Calculated properties

According to r²SCAN, an O atom (bonded to 3 In; 2.98 Å from the defect) at an O vacancy holding one H (charge -1; as H on metal; the missing O was bonded to 3 In; nearest metals In at 2.0 Å, In at 2.6 Å, In at 2.9 Å, Zn at 3.1 Å and In at 3.6 Å) in reduced-density amorphous InGaZnO4 (ρ = 4.75 g cm⁻³) (remark: such values missed their lab check; a learned potential made the glass; metals trap two of the electrons, and in HSE06 such forms are almost never as stable as charge +1) has a ¹⁷O quadrupolar coupling constant C_Q of 4.37 MHz and a quadrupolar asymmetry parameter η_Q of 0.79.